## amorphous InGaZnO4 generated with a cooling rate of 270 K/ps, O atom (of a hydroxyl; neighbours Zn at 1.98 Å (which has 4 O), Zn at 2.03 Å (4 O), In at 2.31 Å (4 O); H at 1.000 Å; 1.0 Å from the defect) at interstitial H (charge -1; as a hydroxyl; nearest metals Zn at 2.5 Å, Ga at 2.6 Å, Zn at 2.6 Å, Ga at 2.8 Å and In at 2.8 Å)
DFT (r2SCAN) results
remark: not checked against measurements; a learned potential made the glass; it may ionize in a larger cell; metals trap two of the electrons, and in HSE06 such forms are almost never as stable as charge +1; without the cell's charged background, about 0.2 eV higher per unit of positive charge; with the core hole its sign may differ
initial-state O 1s binding-energy shift (relative to its element's mean in the defect-free film): 0.55 eV
initial-state O 1s binding-energy shift (relative to the same atom without the defect): 0.83 eV